Computed values

At the r2SCAN+rVV10 level, the etch step *ZrBr + HBr(g) → *ZrBr-Br + H (on 1 O) (HBr splitting its H-Br bond; once the site has reacted with 1 HBr) on ZrO2(-111) (monoclinic phase, bare surface) (1.33 nm² cell) (remark: not checked against measurements; other bonds change too; the product isn't quite the equation's) shows a reaction energy (from the separated reactants to the product) of -1.13 eV.
At the optB88-vdW//rev-vdW-DF2 level, C2H5* → CH3* + CH2* over Ni-terminated δ-Ni2Si (100) (b < a < c) (remark: not checked against measurements) shows a reaction energy (each species adsorbed separately) of 0.43 eV.
According to r2SCAN+rVV10//rev-vdW-DF2, the reaction cyclo[CH2CH2CH2CH2CH2CH2]* → cyclo[CH2CH2CH2CH2CH2CH]* + H* on Si-terminated Mo3Si(110) (remark: not checked against measurements) has a reaction energy (each species adsorbed separately) of 0.19 eV.
According to rev-vdW-DF2//r2SCAN+rVV10, the etch step SOCl2(g) → Cl (on 1 Si) + SOCl (on 1 N and 1 Si) (SOCl2 breaking its S-Cl bond) on bare β-Si3N4(0001) slab (1.50 nm² cell) (remark: not checked against measurements; the surface is metastable, as it has a lower form) has a reaction energy (from the separated reactants to the product) of -4.02 eV.
At the r2SCAN+rVV10//rev-vdW-DF2 level, BH3* → BH2* + H* on Rh(111) precovered with 4.0 Cl/nm² (1.01 nm² cell) (remark: not checked against measurements; the slab's lower magnetic state isn't used) shows a reaction energy (each species adsorbed separately) of -0.04 eV.
According to optB88-vdW//rev-vdW-DF2, the reaction CH3C(C)CH3* → CH3C(C)CH2* + H* on Ru(10-11) (remark: not checked against measurements) has a reaction energy (each species adsorbed separately) of -0.34 eV.
At the optB88-vdW//rev-vdW-DF2 level, SiI4(ads) → SiI3(ads) + I(ads) on Si-terminated CoSi2(111) (remark: not checked against measurements) shows a reaction energy (each species adsorbed separately) of -1.31 eV.
According to optB88-vdW//r2SCAN+rVV10, the reaction AlMe3 → AlMe2* + Me* (AlMe3 = trimethylaluminium) on bare tungsten(110) (1.13 nm² cell) (remark: not checked against measurements; other bonds change too) has a reaction energy (from the separated reactants to the adsorbed products, with the surface annealed) of -2.52 eV.